Simulation summary

- monoclinic La$_{2}$PdSn$_{3}$ in Cm: MACE-MPA-0 (machine-learned potential) bulk elastic modulus 63 GPa
- tetragonal Y$_{2}$LuAlO in P4/mmm: GGA-PBEsol bulk elastic modulus 92 GPa